Calculated properties

Compound	Symmetry	Case	Method	Remark	Isotropic hyperfine parameter a for ²⁷Al [MHz]	²⁷Al dipolar hyperfine coupling b (A∥ = a_iso + 2b) [MHz]
AlN (aluminum nitride)	-	gallium–vacancy complex (GaAl–VN), charge +2, spin 1/2, about Cs symmetry, nucleus: Al with 3 N at 1.83 to 1.84 Å, 3.39 Å from the atom with the most spin, mean of 2 alike	DD-PBE0 on HSE06 geometries	the isotropic part lacks core polarization	39.5	10.8
alpha-Al2O3	R-3c	C on O's site next to Zn on Al's site, charge -1, spin 1, about C1 symmetry, nucleus: Al with 5 O at 1.86 to 1.97 Å and 1 C at 2.07 Å, 2.07 Å from the atom with the most spin	DD-PBE0 on HSE06 geometries	the isotropic part lacks core polarization	37.9	6.11